DFT results

We ran r2SCAN meta-GGA on O7 P2 Ti1 (100) (space group #205) and found that its ionisation energy is 9.01 eV.
We ran r2SCAN+rVV10 on Ir1 Li1 Se2 (0001) (space group #164) and found that its ionisation energy is 2.97 eV.
We ran r2SCAN+rVV10 on As2 Hg1 Sr2 (130) (space group #36) and found that its ionisation energy is 3.44 eV.
We ran r2SCAN+U on Ni1 O6 V2 (11-1) (space group #14) and found that its ionisation energy is 7.70 eV.
When the (001) surface of Lu3O4F (space group C2/m) is calculated with r2SCAN meta-GGA, the ionisation energy is 6.35 eV.
When Mo1 Nb3 O12 Pb1 Rb1 (11-20) (space group #160) is calculated with r2SCAN meta-GGA, the ionisation energy is 6.91 eV.
We ran r2SCAN+rVV10 on the (130) surface of Sr2CdBi2 (space group Cmc21) and found that its ionisation energy is 3.31 eV.
We ran r2SCAN+rVV10 on the (101) surface of ZnAlNOF6 (space group Pnma) and found that its ionisation energy is 7.70 eV.
When Mg1 O3 Zn2 (11-20) (space group #156) is calculated with r2SCAN meta-GGA, the ionisation energy is 5.80 eV.
We ran r2SCAN+rVV10 on the (102) surface of Mg2TeS (space group I-42d) and found that its ionisation energy is 6.02 eV.
We ran r2SCAN meta-GGA on Ga2 Mn1 N4 Sn1 (102) (space group #121) and found that its ionisation energy is 4.65 eV.
When Cu1 P1 Si1 (11-20) (space group #160) is calculated with r2SCAN meta-GGA, the ionisation energy is 5.55 eV.
When Al1 O6 Te1 Y1 (11-22) (space group #149) is calculated with r2SCAN meta-GGA, the ionisation energy is 6.78 eV.
When In1 S3 Sb1 (001) (space group #62) is calculated with r2SCAN meta-GGA, the ionisation energy is 6.18 eV.
When I1 In1 S1 (001) (space group #61) is calculated with r2SCAN meta-GGA, the ionisation energy is 6.66 eV.
When the (311) surface of RbTeO3 (space group Fm-3m) is calculated with r2SCAN meta-GGA, the ionisation energy is 5.29 eV.
When Ca1 O2 V1 (10-14) (space group #166) is calculated with r2SCAN+U, the ionisation energy is 1.93 eV.
We ran r2SCAN+U on the (130) surface of CaMnO3 (space group Cmcm) and found that its ionisation energy is 4.40 eV.
When As2 Ba1 Be2 (103) (space group #139) is calculated with r2SCAN+rVV10, the ionisation energy is 3.84 eV.
We ran r2SCAN meta-GGA on the (102) surface of MgGa2SnN4 (space group I-42m) and found that its ionisation energy is 5.06 eV.
We ran r2SCAN+rVV10 on thiospinel CoRh2S4 (100) and found that its ionisation energy is 5.39 eV.
When Be1 Cs2 Sn1 Te4 (001) (space group #70) is calculated with r2SCAN+rVV10, the ionisation energy is 4.49 eV.
We ran r2SCAN+U on B2 Cr1 In1 O6 (10-14) (space group #148) and found that its ionisation energy is 6.73 eV.
When Al2 Ga3 La2 O12 Y1 (110) (space group #142) is calculated with r2SCAN meta-GGA, the ionisation energy is 6.35 eV.